* In-Ga-Zn oxide (amorphous, 1:4:1 metal atomic ratio), O vacancy (charge +1; the missing O was bonded to 3 Ga; nearest metals Ga at 1.6 Å, Ga at 1.8 Å, Ga at 2.4 Å, Ga at 3.6 Å and Ga at 3.7 Å): HSE06 on r2SCAN geometries (remark: not checked against measurements; a learned potential made the glass; this form is never the stable one in HSE06) In, Ga and H hyperfine-induced ESR width (SD of the full spectrum about its centre) 62.8 mT, residual In, Ga and H hyperfine-induced ESR width without the dominant nucleus (SD of the full spectrum about its centre) 32.0 mT, effective fraction of the ~170-atom cell over which the spin is delocalised (participation ratio) 0.038
* reaction TaCp(NH)(CO)2* → TaCp(NH)(CO)* + CO* on N-terminated ε-TaN(10-11): r2SCAN+rVV10//rev-vdW-DF2 (remark: the same calculation in rev-vdW-DF2 missed its lab check) ETS − EIS, with the adsorbed reactant as initial state 0.37 eV
* Mo(110)-(2×1)-O (θ = 1/2, 3-fold hollow sites), surface Mo atom (bonded to 2 O and 10 Mo, and to O of the adsorbate; 1.1 Å below the adsorbate-free surface's top heavy atom) beside intact adsorbed benzaldehyde, surface coverage 0.89 nm⁻²: r2SCAN ΔSCF on r2SCAN+rVV10 geometries (remark: its lab check passed, but had no case like this) Mo 3d5/2 core-electron binding energy (CEBE) from EF on a scale anchored to one measured line 228.39 eV, Mo 3d5/2 CLS relative to the substrate component 0.50 eV, Mo 3d5/2 CLS in the initial-state approximation, relative to the substrate peak 0.58 eV, final-state component of the Mo 3d5/2 CLS (referenced to the substrate line) -0.08 eV
* bare TiN(100), reaction RuCp2 → C10H9Ru* + H* (by C-H scission, on the surface's metal atoms; RuCp2 = bis(cyclopentadienyl)ruthenium) at a full inhibitor layer of aniline (bound by aniline → C6H6N* + ½ H2; 4.5 per nm²), less one molecule per cell,, 1.78 nm² cell, gas at 10 Pa: transition-state theory on optB88-vdW//r2SCAN+rVV10 (remark: not checked against measurements; an unconfirmed saddle; with estimated vibrations) Arrhenius activation energy of the reaction from the adsorbed state at 250 °C 1.13 eV, log10[k(250 °C)/s⁻¹] for the adsorbed precursor state reacting 1.8, log10 of the reactive sticking probability at 250 °C -1.1
* tetragonal tungsten silicide (WSi2) [I4/mmm], unsupported Ø 1.65 nm nanowire with [110] axial orientation, made, W24Si48 per period, 72 atoms in total: RPBE on rescaled r2SCAN geometries (remark: functionals differ widely on its moments; its moments gain little, and may vanish with more k-points) maximum atomic magnetic moment 0.14 μ_B, min. on-site moment μ_min (negative if antiparallel to μ_max) 0.00 μ_B, signed sum of atomic magnetic moments in the 72-atom cell 0.58 μ_B
* Ti-alloyed polar Pca2₁ Hf0.5Zr0.5O2 with Ti on 18.8% of cation sites, mechanically free, single Hf13Zr13Ti6O64 SQS, monodomain, long axis as 1, polarization as 3, sign of P taken from the fluorite reference: HSE06 (remark: not checked against measurements; uncertain, as one strain is very soft) piezoelectric coefficient d33 -8.0 pm/V, piezoelectric coefficient d31 -45.6 pm/V, piezoelectric coefficient d32 -0.2 pm/V, piezoelectric coefficient d15 -40.7 pm/V, piezoelectric coefficient d24 4.2 pm/V
* low-density amorphous InGaZnO4 (5.24 g/cm³), O atom (bonded to 1 In and 2 Zn; 3.17 Å from the defect) at interstitial H (charge +1; as a hydroxyl; nearest metals Zn at 2.4 Å, In at 2.6 Å, Zn at 2.6 Å, Zn at 2.8 Å and In at 2.9 Å): LAK on r2SCAN geometries (remark: such values missed their lab check; a learned potential made the glass) ¹⁷O quadrupole coupling constant (C_Q) 4.81 MHz
* gaseous SnCl4(PH3): PBE0-D3(BJ) dipole moment 4.82 D, HOMO level -8.56 eV, computed HOMO-LUMO separation 5.55 eV, zero-point vibrational energy 82.0 kJ mol⁻¹, S⦵(298 K) 446 J/(mol K), harmonic frequency of the mode with the highest IR intensity 383 1/cm
* AlSb [F-43m], As on Al's site, neutral: HSE06 (remark: from a small supercell, whose images affect the defect strongly) d(As–Sb) for the 4 closest Sb atoms 2.77 Å, radial force constant kr between As and each of its 4 nearest Sb neighbours 3.8 eV/Å²
* gaseous Ru(cymene), cymene: p-cymene: r2SCAN-D4//ωB97X-V (remark: the singlet is spin-contaminated, so the true gap may be twice this) singlet–triplet gap (ES − ET) 36.2 kJ mol⁻¹
* diamond cubic Si [Fd-3m], Zn on Si's site next to a vacancy of Si, charge -1, spin 1/2, about Cs symmetry, nucleus: Si with 4 Si at 2.35 to 2.36 Å, 3.98 Å from the atom with the most spin, mean of 2 alike: PBEsol on HSE06 geometries integrated spin magnetization in the atom's Voronoi volume 0.018 electrons
* RhZn13 [C2/m], r2SCAN structure, axes c < b < a: PBEsol + Boltzmann transport with a constant mean free path (remark: the same calculation in r2SCAN missed its lab check; a component's sign depends on the scattering that is assumed) orientationally averaged weak-field ordinary Hall coefficient at 295 K 1.14 ×10⁻¹⁰ m³/C
* GaN(10-10) slab with a single H adsorbed on every top-layer N and a single OH on every top-layer Ga, band of the O-H stretch of weakly hydrogen-bonded OH bonded to Ga (6 modes per cell), 1.0 nm² surface cell: rev-vdW-DF2 intensity-weighted band centre (harmonic) 3576 1/cm
* amorphous Al2O3 surface bearing 7.2 OH groups per nm², reaction O-H* + HfCl4 → O-HfCl3* + HCl at a full inhibitor layer of bis(dimethylamino)dimethylsilane (bound by SiMe2(NMe2)2 + H* → SiC4H12N* + C2H7N; 1.8 per nm²), in-plane cell area 1.11 nm², pressure of the gas 10 Pa: transition-state theory on r2SCAN+rVV10 (remark: not checked against measurements; a lower path may exist; from a constrained structure, not a true saddle; one patch of a glass that a learned potential made; the slab has a lower form; the top may be a constrained point on the way into the layer; with estimated vibrations) Arrhenius activation energy of the reaction from the adsorbed state at 250 °C 1.21 eV, log10 of the prefactor of the reaction from the adsorbed state in s⁻¹ at 250 °C 14.3, log10[k(250 °C)/s⁻¹] for the adsorbed precursor state reacting 2.7, log10 of the reactive sticking probability at 250 °C -2.8
* CH4 adsorbed on the bare (111) facet of Ni, molecular adsorption, coverage 1.20 nm⁻²: rev-vdW-DF2 (remark: the same calculation in r2SCAN+rVV10 missed its lab check) adsorption energy E_ads (negative = exothermic) -0.13 eV
* W (110), bare, reaction HfI4 → HfI4* (between the inhibitors) at a full inhibitor layer of pyridine (bound by pyridine → C5H4N* + ½ H2; 4.7 per nm²), less one molecule per cell,, surface cell area 1.48 nm²: rev-vdW-DF2//r2SCAN+rVV10 (remark: not checked against measurements; the inhibitors move aside, over an unknown barrier) ΔE_rxn (separated reactants → adsorbed products) -1.89 eV
* free pair of neutral rhodium and cesium atoms, lowest state found, referenced to the free atoms: scalar-relativistic LDA (remark: not checked against measurements) two-body interaction energy at 0.8 Å separation 671.9 eV, two-body interaction energy at 0.9 Å separation 425.5 eV, two-body interaction energy at 1 Å separation 267.4 eV, two-body interaction energy at 1.1 Å separation 166.8 eV, two-body interaction energy at 1.2 Å separation 103.7 eV, two-body interaction energy at 1.3 Å separation 64.07 eV
* surface reaction CH3NH_ads → CH3_ads + NH_ads on Mo5Si3(110), Si termination: harmonic transition-state theory on optB88-vdW//rev-vdW-DF2 (remark: the same calculation in rev-vdW-DF2 missed its lab check on barriers) log10 of the forward rate coefficient in s⁻¹ at 200 °C -10.9, log10 of the forward rate coefficient in s⁻¹ at 300 °C -6.6, log10 of the forward rate coefficient in s⁻¹ at 400 °C -3.5, 300 °C reverse rate constant per site at unit coverages, log10(k/s⁻¹) -10.6
* non-crystalline Ga-Zn oxide of metal composition Ga:Zn = 1:5, Zn atom (bonded to 4 O; 3.09 Å from the defect) at interstitial H (charge +1; as a hydroxyl; nearest metals Ga at 2.3 Å, Zn at 2.6 Å, Ga at 2.7 Å, Zn at 2.9 Å and Zn at 3.1 Å): r2SCAN (remark: not checked against measurements; a learned potential made the glass; without the cell's charged background, about 0.2 eV higher per unit of positive charge; with the core hole its sign may differ) initial-state Zn 1s core-level shift (CLS) from the mean Zn binding energy in the defect-free film -0.17 eV, initial-state ΔBE(Zn 1s) vs. the same atom without the defect 0.03 eV
* low quartz (silicon(IV) oxide), tin-hydrogen pair (Sn_Si–H_i), charge 0, spin 1/2, about C1 symmetry, nucleus: Si with 4 O at 1.59 to 1.62 Å, 3.3 Å from the atom with the most spin: HSE06 (remark: the isotropic part lacks core polarization) weakest principal silicon-29 hyperfine coupling -8.04 MHz, ²⁹Si A-tensor principal component of second-largest magnitude -8.33 MHz, silicon-29 hyperfine interaction along the principal axis of strongest coupling -12.7 MHz
* F_O defect in a-In-Zn-O (In/Zn = 1/2), n-type limit (EF at the CBM), chemical potentials set by ½F2 and ½O2, original first shell of the O site: Zn at 1.88 Å, In at 2.03 and 2.05 Å: HSE06 (relaxed in HSE06) (remark: a learned potential made the glass; not checked against measurements; one site in one model) E_f (q = +1) -0.83 eV, E_f (q = -1) 0.00 eV
* gaseous Nb(NtBu)F, name: (tert-butylimido)fluoroniobium: PBE0-D3(BJ)//ωB97X-D3(BJ) (remark: not checked against measurements; a ground state's spin is unsure) adiabatic electron affinity 1.22 eV, negative-ion vertical detachment energy 1.56 eV
* free pair of neutral lithium and calcium atoms, pair potential normalized to the Coulomb repulsion of the bare nuclei, lowest electronic state obtained: scalar-relativistic r2SCAN (remark: not checked against measurements) screening function φ(2.2 Å) 0.00213, screening function φ(2.4 Å) 0.00117, screening function φ(2.6 Å) 0.000411, screening function φ(2.8 Å) -0.000593, screening function φ(3 Å) -0.00126
* selenium-substituted Zn0.67Mg0.33O in the wurtzite structure at an anion-site concentration of 2.08%, cell and ions relaxed to zero stress, one Zn32Mg16O47Se SQS cell, single ferroelectric domain: r2SCAN+rVV10 clamped-ion piezoelectric constant e33 -0.48 C/m², internal-strain contribution to the piezoelectric constant e33 1.96 C/m², frozen-ion elastic constant C33 289 GPa
* amorphous HfO2 surface bearing 6.7 OH groups per nm², reaction O-H* + HfCp(NMe2)3 → O-Hf(C5H5)(NMe2)2* + HNMe2 (HfCp(NMe2)3 = (cyclopentadienyl)tris(dimethylamido)hafnium) at a full inhibitor layer of 1,3-dimethylimidazol-2-ylidene (bound by IMe + H* → C5H9N2*; 0.8 per nm²), in-plane cell area 1.19 nm², pressure of the gas 10 Pa: transition-state theory on optB88-vdW//r2SCAN+rVV10 (remark: not checked against measurements; from a constrained structure, not a true saddle; one patch of a glass that a learned potential made; the rate leaves out the wait in a deeper state, so may be far too fast; the top may be a constrained point on the way into the layer; with estimated vibrations) log10 of the site-normalized net reaction rate in s⁻¹ at 150 °C, with competing channels neglected 4.0, log10 of the site-normalized net reaction rate in s⁻¹ at 250 °C, with competing channels neglected 2.3, log10 of the site-normalized net reaction rate in s⁻¹ at 350 °C, with competing channels neglected 0.8
* (11-20) facet of α-AlF3, reaction AlCl* + F* + HCl(g) → AlCl2* + HF(g) at a top Al atom (originally bonded to 5 F), 1.39 nm² supercell: HSE06-D3(BJ)//r2SCAN+rVV10 (remark: not checked against measurements; a state may be metastable) reaction energy of the ligand uptake step 0.71 eV
* 1.5×10²¹ cm⁻³ As-doped Si3Ge (P-4m2 host, Si-site dopant fraction 4.17%), ordered alloy, periodic array of neutral dopants, site beside 2 Si and 2 Ge, at the undoped r2SCAN lattice, site symmetry mm2, no spin-orbit coupling: r2SCAN (remark: the same calculation in HSE06 missed its lab check; another form is close in energy, and other methods may prefer it; the sampled k-points may miss some valleys) EF − E_VBM 1.068 eV, m*e,opt 0.479 m_0, unscreened plasma frequency 2.08 eV
* orthorhombic platinum monosilicide (PtSi) [Pnma], (102) surface plane, outer planes as cut: Si/Pt/Si2/Pt at depths of 0.0/0.1/0.4/0.7 Å, axes: 5.7 × 3.6 × 6.0 Å: optB88-vdW//rev-vdW-DF2 (remark: not checked against measurements) E_surf (at mid-range chemical potentials) 1.51 J m⁻²
* an isolated pair of neutral In and Pb atoms, lowest electronic state found, relative to the separate atoms: scalar-relativistic LDA (remark: not checked against measurements; lacks spin-orbit coupling, which matters here) two-body interaction energy at 2 Å separation 2.553 eV, two-body interaction energy at 2.2 Å separation -0.271 eV, two-body interaction energy at 2.4 Å separation -1.690 eV, two-body interaction energy at 2.6 Å separation -2.319 eV
* COH* dissociation into OH* and C* on Ir(111): rev-vdW-DF2 (remark: this method missed its lab check) ETS − EIS, with the adsorbed reactant as initial state 1.71 eV
* polar Pca2₁ HfO2 containing Mg on 3.12% of cation sites together with compensating O-site vacancies on 1.56% of O sites, (001) film, equibiaxial strain +1%, one SQS realization, cell contents Hf31MgO63: r2SCAN+rVV10 V per cation 33.57 Å3, average polar distortion amplitude per anion, measured from the fluorite positions 0.265 Å, in-plane film stress, averaged over the two in-plane directions (tensile > 0) 4.5 GPa
* gaseous ZrMeF2⁻, singlet, anion of: difluoro(methyl)zirconium: r2SCAN-D4//ωB97X-D3(BJ) relative electronic energy of the triplet (singlet = 0) 0.24 eV